Calculated properties

In2GaN3 (space group P-3m1)
functional: PBEsol0
calculated bandgap energy: 1.88 eV

AgAuAs2O4 (space group Pm)
functional: EV93
calculated bandgap energy: 1.59 eV

zinc-blende GaN (space group F-43m)
functional: PBEsol+D3
calculated bandgap energy: 1.76 eV
expt.: band gap 3.3 eV (zincblende, 0 K, direct)

Ca3MgAg2 (space group P4/mmm)
functional: HISS
calculated bandgap energy: 0.00 eV

NBrCl (space group P-1), (100)-plane biaxial strain: +2.4%
functional: DFT-LDA
calculated bandgap energy: 1.78 eV

Mg2AuGaSe4 (space group I-42m), under an applied pressure of 4 GPa
functional: HSE06 hybrid DFT
calculated bandgap energy: 2.10 eV

Sr2MnO2Cl2 (space group I4/mmm), ε_[001] = -1.6%, uniaxial
functional: HSE06 hybrid DFT
calculated bandgap energy: 1.50 eV

cubic CaZrF6 (space group Fm-3m)
functional: DD-RSH-CAM
calculated bandgap energy: 14.41 eV

Mo2AlSb3 (space group P-4m2), keeping the Nb2AlSb3 lattice
functional: HISS
calculated bandgap energy: 0.00 eV

CdH4O2Br2 (space group C2/m), keeping the MgH4O2Br2 lattice
functional: DSH
calculated bandgap energy: 6.54 eV

IrNi2GaB (space group P4/mmm)
functional: HSE06 hybrid DFT
calculated bandgap energy: 0.00 eV

D022 VPt3, ε_[110] = +1.5%, uniaxial
functional: SOGGA11
calculated bandgap energy: 0.00 eV

ordered Ga0.5Al0.5Se (space group Pnma)
functional: DFT-LDA
calculated bandgap energy: 1.21 eV

K2HgSe (space group Fm-3m)
functional: HSE06 hybrid DFT
calculated bandgap energy: 2.44 eV

AlInGa2N2As2 (space group Pm), (001)-plane biaxial strain: +3%
functional: HSE06 hybrid DFT
calculated bandgap energy: 0.54 eV

WPd2 (space group I4/mmm)
functional: SCAN
calculated bandgap energy: 0.00 eV